Simulation summary

Compound & System & Method & Remark & First vertical ionization energy [eV] & Adiabatic ionisation potential (AIP) [eV] & EA_v [eV] \\
\hline
gaseous TiMeF2 & name: difluoro(methyl)titanium & PBE0-D3(BJ)//ωB97X-D3(BJ) & not checked against measurements & 8.78 & 8.33 & 0.58 \\